DFT results

Calculations on a neutral Ge vacancy (site 2 of 2) in La8Ge5As (I-4, tetragonal) (28-atom cell) with r2SCAN meta-GGA yield a density of states within about 0.4 eV of the Fermi level of 0.791 states/eV per atom.